First-principles data

* ScAl7N8 (Cm), interstitial K, an ordered alloy: r2SCAN meta-GGA (remark: this charge state isn't settled) QTAIM charge of the K atom with the defect in the +1 charge state 0.57 e, QTAIM charge of the K atom with the defect in the -1 charge state 0.53 e